First-principles data

Tl7Pb15Bi5O (R3m) by r2SCAN+rVV10 -> bulk modulus 43 GPa
Ge1 S6 Sn2 (#162) by r2SCAN+rVV10 -> density 4.19 g/cm³, energy above competing phases 53 meV/atom, cohesive energy 3.70 eV/atom
(110) Al2 Fe2 N1 surface (#115) by r2SCAN -> work function 4.1 eV
B4 Ca1 Cr1 (#65) by r2SCAN -> bulk modulus 163 GPa